crystal & symmetry & system & functional & remark & result \\
\hline
beta-Si₃N₄ & - & P_Si center, charge 0, spin 1/2, about C1 symmetry, nucleus: N with 1 P at 1.68 Å and 2 Si at 1.74 to 1.76 Å, 1.68 Å from the atom with the most spin & r2SCAN on HSE06 geometries & this charge is never the stable one; in a test radical the isotropic part was over 25% off the all-electron value & isotropic ¹⁴N hfcc 53.7 MHz; b(¹⁴N) in A∥ = a + 2b 2.25 MHz \\
wurtzite AlN & P6₃mc, No. 186 & Cᵢ center, charge +1, spin 1/2, about Cs symmetry, nucleus: N with 4 Al at 1.86 to 1.91 Å, 3.73 Å from the atom with the most spin, mean of 2 alike & DD-PBE0 on HSE06 geometries & - & isotropic ¹⁴N hfcc 3.90 MHz; b(¹⁴N) in A∥ = a + 2b 0.91 MHz; Voronoi spin population of the atom 0.015 electrons \\